Within r2SCAN, Cu2Ge2Np (space group No. 139) is found to have a mass per unit volume of 9.85 g/cc, a decomposition energy ΔEd (compound minus competing phases) of -106 meV atom⁻¹, a cohesive energy of 4.43 eV per atom and a density of states at the Fermi energy of 0.26 per eV per atom. Within HSE06+D3, AlAs4Si2Tl (space group No. 46) is found to have a magnetic moment per atom of 0.00 μB per atom. When Cu9Al4 (P-43m) is measured, the formation enthalpy is -294 kJ/mol, or -0.234 eV/atom (298 K). Within r2SCAN, Cu9Al4 (space group P-43m) is found to have a ΔEf of -0.23 eV per atom. strontium fluoride iodide (SrIF) (space group No. 166) was studied in r2SCAN, where its volume equals 30.4 Å³/atom.